Calculated properties

| Compound | Space group | System | Method | Remark | Result |
|---|---|---|---|---|---|
| barytocalcite barium calcium carbonate | - | electrons | HSE06 with spin–orbit coupling | - | Seebeck coefficient at 900 K and a carrier concentration of 1e+18 cm⁻³ -752 uV/K; Seebeck coefficient at 900 K and a carrier concentration of 1e+19 cm⁻³ -553 uV/K; Seebeck coefficient at 900 K and a carrier concentration of 1e+20 cm⁻³ -356 uV/K; Seebeck coefficient at 900 K and a carrier concentration of 1e+21 cm⁻³ -163 uV/K |
| Pd2KO3 | R-3m | - | r²SCAN with spin–orbit coupling | The undoped crystal's own electrons and holes change the coefficient by 10 μV/K or more up to 10¹⁹ per cm³ at 600 K and up to 10²⁰ at 900 K, and the second set's often at heavier doping and lower temperature too. Those values hang on the gap, and on giving electrons and holes the same relaxation time. r2SCAN usually makes a gap too narrow. HSE06 gives these bands a gap of 1.71 eV | undoped Seebeck coefficient α at 300 K (scattering rate ∝ DOS) 844 uV/K; undoped Seebeck coefficient α at 600 K (scattering rate ∝ DOS) 405 uV/K; undoped Seebeck coefficient α at 900 K (scattering rate ∝ DOS) 276 uV/K |